First-principles data

At the r²SCAN+D3(BJ) level, α-N (Pa-3, no. 205) (at 1 GPa) (remark: doubtful: the pseudopotential, basis or grid may have caused an error) shows an electron effective mass of 1.41 m_e.
According to r²SCAN+D3(BJ)-ATM, C24H16S2 (P21/c, no. 14) (at 2 GPa) has an electron effective mass of 2.03 m_e.
At the rev-vdW-DF2 level, CO2-III (Cmce, no. 64) (at 2 GPa) shows an electron effective mass of 1.44 m_e.
At the PBEsol level, Ba3CaHf2S8 (P-3m1) shows an electron effective mass of 0.41 m_e.
According to EV93, CdMg3CsSb3 (Pmm2, no. 25) has an electron effective mass of 0.25 m_e.
At the SCAN level, KCsH2Br4 (I422, no. 97) shows an electron effective mass of 0.37 m_e.
According to HSE06, BaHfAs2O8 (P-3m1) (on the lattice of BaHfP2O8) has an electron effective mass of 0.50 m_e.
According to r²SCAN+D4, C5H5ClIN (P21/m, no. 11) (remark: doubtful) has an electron effective mass of 2.82 m_e.